r2SCAN+rVV10 run on tetragonal Ra4CrSe5 [No. 129] (remark: the magnetic order is undecided) finished: largest atomic moment = 3.44 μB, magnetisation = 0.13 T, size of the spin polarisation at Fermi level = 100 %, lead of parallel spins over the best other order = 0.0 meV per magnetic atom